First-principles data

Ga$_2$MgSe$_2$STe (P1, No. 1) / PBEsol / volume 25.8 Å³ per atom
AgScMg$_2$ (P4mm, No. 99) / LDA / volume 19.5 Å³ per atom